r2SCAN molecular dynamics run on adsorbate-free monoclinic ZrO2(-111), recoil ejection of O from the surface, kick along the outward normal to the O atom, which has 3 O-Zr bonds to the surface and lies 0.45 Å below the highest atom, 1.33 nm² cell at 0 K, one trajectory after a recoil of 10.53 eV finished: magnetic moment within the O's atomic spheres (at 4.86 fs) = 0.00 μB, magnetic moment within the O's atomic spheres (at 10.25 fs) = 0.00 μB, magnetic moment within the O's atomic spheres (at 15.64 fs) = 0.00 μB, magnetic moment within the O's atomic spheres (at 23.83 fs) = 0.98 μB, magnetic moment within the O's atomic spheres (at 33.71 fs) = 1.08 μB, magnetic moment within the O's atomic spheres (at 43.21 fs) = 1.17 μB
r2SCAN molecular dynamics run on fluorinated α-Al2O3(0001), with 15.3 bridging F per nm², recoil ejection of O from the surface, kick along the outward normal to the O atom, which has 4 O-Al bonds to the surface and lies 2.07 Å below the highest atom, 1.37 nm² cell at 0 K, one trajectory after a recoil of 23.24 eV finished: magnetic moment within the O's atomic spheres (at 58.33 fs) = 1.43 μB, magnetic moment within the O's atomic spheres (at 73.47 fs) = 1.45 μB, magnetic moment within the O's atomic spheres (at 91.91 fs) = 1.52 μB, magnetic moment within the O's atomic spheres (at 106.66 fs) = 1.56 μB
r2SCAN molecular dynamics run on bare monoclinic HfO2(-111), recoil ejection of O from the surface, kick along the outward normal to the O atom, which has 3 O-Hf bonds to the surface and lies 0.46 Å below the highest atom, 1.31 nm² cell at 0 K, one trajectory after a recoil of 10.77 eV finished: magnetic moment within the O's atomic spheres (at 4.81 fs) = 0.00 μB, magnetic moment within the O's atomic spheres (at 10.15 fs) = 0.00 μB, magnetic moment within the O's atomic spheres (at 15.52 fs) = 0.00 μB, magnetic moment within the O's atomic spheres (at 23.76 fs) = 0.67 μB, magnetic moment within the O's atomic spheres (at 33.86 fs) = 1.10 μB, magnetic moment within the O's atomic spheres (at 43.55 fs) = 1.19 μB
r2SCAN molecular dynamics run on Cl/SiO2(101) (α-cristobalite, Cl coverage 4.9 nm⁻²), recoil ejection of O from the surface, kick along the outward normal to the O atom, which has 2 O-Si bonds to the surface and lies 1.87 Å below the highest atom, 1.63 nm² cell at 0 K, one trajectory after a recoil of 11.28 eV finished: magnetic moment within the O's atomic spheres (at 4.75 fs) = 0.00 μB, magnetic moment within the O's atomic spheres (at 10.37 fs) = 0.00 μB, magnetic moment within the O's atomic spheres (at 18.59 fs) = 0.37 μB, magnetic moment within the O's atomic spheres (at 28.8 fs) = 1.22 μB, magnetic moment within the O's atomic spheres (at 45.35 fs) = 1.45 μB, magnetic moment within the O's atomic spheres (at 66.35 fs) = 1.50 μB
r2SCAN molecular dynamics run on bare NiO(100), recoil ejection of O from the surface, kick along the outward normal to the O atom, which has 5 O-Ni bonds to the surface and is outermost, 1.38 nm² cell at 0 K, one trajectory after a recoil of 7.579 eV finished: magnetic moment within the O's atomic spheres (at 5.72 fs) = 0.04 μB, magnetic moment within the O's atomic spheres (at 11.86 fs) = 0.07 μB, magnetic moment within the O's atomic spheres (at 17.73 fs) = 0.25 μB, magnetic moment within the O's atomic spheres (at 26.56 fs) = 0.68 μB, magnetic moment within the O's atomic spheres (at 38.09 fs) = 1.09 μB, magnetic moment within the O's atomic spheres (at 49.83 fs) = 1.18 μB